Calculated properties

According to DFT-PBE, orthorhombic KScHf2O6 [Amm2, orthorhombic] has an orientationally averaged effective hole mass (harmonic average) of 1.819 m₀.
According to DFT (LDA), TlO4Cl [F-43m] (+3% biaxial strain in the (001) plane) (remark: doubtful) has an orientationally averaged effective hole mass (harmonic average) of 2.148 m₀.